DFT results

With DFT (r2SCAN), we obtain for the In₃K(100) surface in I4̄m2, No. 119 a work function φ of 3.43 eV.

Calculations on the (110) surface of NiO₂ (nickel dioxide) in P4₂/mnm, No. 136 with DFT (r2SCAN) yield a work function φ of 7.35 eV.

With DFT-PBEsol, we obtain for the (10-17) surface of Zr2Nb4Mn7 in R-3m (no spin) a work function φ of 3.97 eV.

With DFT (r2SCAN), we obtain for the Au₇Pd₄Y(012̄) surface in P1̄, No. 2 a work function φ of 4.70 eV.

Calculations on the tetragonal molybdenum nickel boride(100) surface (nonmagnetic calculation) with DFT (r2SCAN) yield a work function φ of 4.68 eV.

With DFT (r2SCAN), we obtain for the In₃Na(001) surface in C2/m, No. 12 a work function φ of 4.08 eV.

Calculations on the FeMn₃(311) surface in P4/mmm, No. 123 with DFT (r2SCAN) yield a work function φ of 4.05 eV.

Calculations on the (112) surface of Co3Ni4Pt in Pmmm with DFT (r2SCAN) yield a work function φ of 4.97 eV.

With DFT (r2SCAN), we obtain for the (0001) surface of Ca7Ni13 in P-6m2 a work function φ of 3.16 eV.

With DFT (r2SCAN), we obtain for the MnPdPt₂(212) surface in P4/mmm, No. 123 a work function φ of 4.80 eV.

Calculations on the MnRu₃(211) surface in Pmmn, No. 59 with DFT (r2SCAN) yield a work function φ of 4.70 eV.

With DFT (r2SCAN), we obtain for the Fe₅Mn₂(12̄2) surface in P1̄, No. 2 a work function φ of 4.57 eV.

Calculations on the CCoY(101) surface in P4₂/mmc, No. 131 with DFT (r2SCAN) yield a work function φ of 2.82 eV.

With DFT (r2SCAN), we obtain for the Mn₇Pd₉(111) surface in I4/mmm, No. 139 a work function φ of 4.56 eV.

Calculations on the Au₄Cs₂Mg(101) surface in Pnma, No. 62 with DFT (r2SCAN) yield a work function φ of 2.25 eV.

With r2SCAN+rVV10, we obtain for the Ba₂Bi(101) surface in I4/mmm, No. 139 a work function φ of 2.27 eV.

With DFT (r2SCAN), we obtain for the (100) surface of CsRb2As in Fm-3m a work function φ of 1.69 eV.

Calculations on the (102) surface of Sm2CrNiSi4 in Pmmn with DFT (r2SCAN) yield a work function φ of 3.22 eV.

With DFT (r2SCAN), we obtain for the (110) surface of RuRe2O6 in P42/mnm a work function φ of 5.54 eV.

With DFT (r2SCAN), we obtain for the Ru₃Tc(101̄0) surface in P6₃/mmc, No. 194 a work function φ of 4.67 eV.

With DFT (r2SCAN), we obtain for the (112) surface of TaRe2C in I4/mmm a work function φ of 4.48 eV.

With DFT (r2SCAN), we obtain for the AlB₄Y(0001) surface in P6/mmm, No. 191 a work function φ of 3.39 eV.

With DFT (r2SCAN), we obtain for the Fe₉Si(110) surface in P4/mmm, No. 123 a work function φ of 4.82 eV.

With DFT (r2SCAN), we obtain for the NaNi₄O₈(001) surface in C2/m, No. 12 a work function φ of 6.01 eV.